Within transition-state theory on r²SCAN+rVV10, the reaction Si-O + H2S → Si-SH + H-O of one molecule with one Si-O bond in amorphous Si2N2O (at one 1.64 Å bond picked as typical, with the attacked Si bonded to 1 O and 3 N, and the leaving O to 2 Si at an angle of 114° to the bond) (remark: not checked against measurements; a learned potential made the glass; other bonds change too; the highest of 2 saddles; the attacked bond doesn't fully break; no tunnelling or back reaction) is found to have a log₁₀ of the pseudo-first-order rate constant per bond in s⁻¹, in equilibrium with gas at 1 bar and 400 °C of -22.8 and a log₁₀ of the pseudo-first-order rate constant per bond in s⁻¹, in equilibrium with gas at 1 bar and 900 °C of -11.1.
The reaction Si-O + H2 → Si-H + H-O of one molecule with one Si-O bond in glassy Hf2Si2O5N2 (one 1.61 Å Si–O bond chosen for a low transition state, attacked Si bonded to 3 O and 1 N, leaving O bonded to 1 Si and 1 Hf at 97° to the bond) was studied in transition-state theory on r²SCAN+rVV10 (remark: not checked against measurements; a learned potential made the glass; other bonds change too; may be several orders of magnitude too high; the search is unsure in glasses with a metal; the attacked bond doesn't fully break; a higher saddle may lie on the way; no tunnelling or back reaction), where its log₁₀ of the pseudo-first-order rate constant per bond in s⁻¹, in equilibrium with gas at 1 bar and 25 °C equals -15.8.
The reaction Zr-O + NH3 → Zr-NH2 + H-O of one molecule with one Zr-O bond in amorphous Zr2Al2O7 (at one 2.02 Å bond picked as typical, with the attacked Zr bonded to 7 O, and the leaving O to 1 Al and 2 Zr at angles of 106° and 121° to the bond) was studied in transition-state theory on r²SCAN+rVV10 (remark: not checked against measurements; a learned potential made the glass; other bonds change too; may be several orders of magnitude too high; the search is unsure in glasses with a metal; the attacked bond doesn't fully break; includes a lasting rearrangement of the glass; no tunnelling or back reaction), where its log₁₀ of the pseudo-first-order rate constant per bond in s⁻¹, in equilibrium with gas at 1 bar and 25 °C equals -50.6.
Within transition-state theory on r²SCAN+rVV10, the reaction Si-O + NH3 → Si-NH2 + H-O of one molecule with one Si-O bond in borosilicate glass with a 4:15 molar ratio of boron to silicon (model composition Si30B8O72) (scission of a representative 1.61 Å bond, with 4 O around the attacked silicon and 2 Si subtending 153° at the leaving oxygen) (remark: not checked against measurements; the glass is a bond-switching model; other bonds change too; no tunnelling or back reaction) is found to have a log₁₀ of the pseudo-first-order rate constant per bond in s⁻¹, in equilibrium with gas at 1 bar and 400 °C of -7.0 and a log₁₀ of the pseudo-first-order rate constant per bond in s⁻¹, in equilibrium with gas at 1 bar and 900 °C of -1.7.
The reaction Ti-O + CH3OH → Ti-OCH3 + H-O of one molecule with one Ti-O bond in glassy TiO2 (for one representative 1.96 Å Ti–O bond, attacked Ti coordinated by 6 O, leaving O by 3 Ti, at 99° and 102° to the breaking bond) was studied in transition-state theory on r²SCAN+rVV10 (remark: not checked against measurements; a learned potential made the glass; other bonds change too; the search is unsure in glasses with a metal; rough, as the saddle's unstable mode wasn't resolved; the attacked bond doesn't fully break; no tunnelling or back reaction), where its log₁₀ of the pseudo-first-order rate constant per bond in s⁻¹, in equilibrium with gas at 1 bar and 400 °C equals -26.2 and its log₁₀ of the pseudo-first-order rate constant per bond in s⁻¹, in equilibrium with gas at 1 bar and 900 °C equals -13.9.
The reaction Na-O + NH3 → Na-NH2 + H-O of one molecule with one Na-O bond in amorphous Na2Si2O5 (at one 2.24 Å bond picked as typical, with the attacked Na bonded to 5 O, and the leaving O to 1 Si and 3 Na at angles of 86°, 116° and 120° to the bond) was studied in transition-state theory on r²SCAN+rVV10 (remark: not checked against measurements; a learned potential made the glass; other bonds change too; the search is unsure in glasses with a metal; the attacked bond doesn't fully break; includes a lasting rearrangement of the glass; a higher saddle may lie on the way; no tunnelling or back reaction), where its log₁₀ of the pseudo-first-order rate constant per bond in s⁻¹, in equilibrium with gas at 1 bar and 400 °C equals -7.6 and its log₁₀ of the pseudo-first-order rate constant per bond in s⁻¹, in equilibrium with gas at 1 bar and 900 °C equals -2.0.
Within transition-state theory on r²SCAN+rVV10, the reaction Si-O + NH3 → Si-NH2 + H-O of one molecule with one Si-O bond in glassy ZrSiO4 (attack on the Si of one SiO4 unit, at a 1.68 Å bond selected for a low-lying product, leaving O shared by 1 Si and 2 Zr at 101° and 129° to that bond) (remark: not checked against measurements; a learned potential made the glass; other bonds change too; the search is unsure in glasses with a metal; no tunnelling or back reaction) is found to have a log₁₀ of the pseudo-first-order rate constant per bond in s⁻¹, in equilibrium with gas at 1 bar and 400 °C of -6.4 and a log₁₀ of the pseudo-first-order rate constant per bond in s⁻¹, in equilibrium with gas at 1 bar and 900 °C of -1.2.
Within transition-state theory on r²SCAN+rVV10, the reaction Zn-O + H2 → Zn-H + H-O of one molecule with one Zn-O bond in glassy ZnSnO3 (at one representative 1.99 Å Zn–O bond, attacked Zn coordinated by 4 O, leaving O by 4 Zn at 90°, 109° and 113° to that bond) (remark: not checked against measurements; a learned potential made the glass; other bonds change too; may be several orders of magnitude too high; the search is unsure in glasses with a metal; reducing the cations instead may be far more favourable; a higher saddle may lie on the way; no tunnelling or back reaction) is found to have a log₁₀ of the pseudo-first-order rate constant per bond in s⁻¹, in equilibrium with gas at 1 bar and 25 °C of -22.3.
Within transition-state theory on r²SCAN+rVV10, the reaction Si-O + NH3 → Si-NH2 + H-O of one molecule with one Si-O bond in densified amorphous SiO2 (at one 1.62 Å bond picked as typical, with the attacked Si bonded to 4 O, and the leaving O to 2 Si at an angle of 137° to the bond) (remark: not checked against measurements; the glass is a bond-switching model; other bonds change too; may be several orders of magnitude too high; the attacked bond doesn't fully break; no tunnelling or back reaction) is found to have a log₁₀ of the pseudo-first-order rate constant per bond in s⁻¹, in equilibrium with gas at 1 bar and 25 °C of -34.3.
The reaction Se-Se + HBr → Se-Br + H-Se of one molecule with one Se-Se bond in amorphous GeSe2 (at one 2.34 Å bond picked for a low transition state and for a low product, with the attacked Se bonded to 1 Se and 1 Ge, and the leaving Se to 1 Se and 1 Ge at an angle of 101° to the bond) was studied in transition-state theory on r²SCAN+rVV10 (remark: not checked against measurements; a learned potential made the glass; other bonds change too; the highest of 2 saddles; counted from a lower form of the glass; no tunnelling or back reaction), where its log₁₀ of the pseudo-first-order rate constant per bond in s⁻¹, in equilibrium with gas at 1 bar and 400 °C equals 0.8 and its log₁₀ of the pseudo-first-order rate constant per bond in s⁻¹, in equilibrium with gas at 1 bar and 900 °C equals 3.2.
Within transition-state theory on r²SCAN+rVV10, the reaction Si-H + H2S → Si-SH + H2 of one molecule with one Si-H bond in a-Si:H with 10 at.% H (H12Si108 model) (scissile Si–H bond of 1.5 Å, picked for low TS energy, attacked Si bound to 1 H and 3 Si, leaving H bound to 1 Si) (remark: not checked against measurements; a learned potential made the glass; other bonds change too; some cells of the glass have a lower form; the highest of 3 saddles; a higher saddle may lie on the way; the gap nearly closes, so one determinant may be unreliable; no tunnelling or back reaction) is found to have a log₁₀ of the pseudo-first-order rate constant per bond in s⁻¹, in equilibrium with gas at 1 bar and 400 °C of 0.6 and a log₁₀ of the pseudo-first-order rate constant per bond in s⁻¹, in equilibrium with gas at 1 bar and 900 °C of 3.7.
The reaction Si-O + CH3OH → Si-OCH3 + H-O of one molecule with one Si-O bond in glassy HfSiO4 (at a representative 1.63 Å Si–O bond, attacked Si coordinated by 4 O, leaving O by 1 Si and 1 Hf, Si–O–Hf angle 137°) was studied in transition-state theory on r²SCAN+rVV10 (remark: not checked against measurements; a learned potential made the glass; other bonds change too; may be several orders of magnitude too high; the search is unsure in glasses with a metal; the highest of 2 saddles; the attacked bond doesn't fully break; a higher saddle may lie on the way; no tunnelling or back reaction), where its log₁₀ of the pseudo-first-order rate constant per bond in s⁻¹, in equilibrium with gas at 1 bar and 25 °C equals -32.9.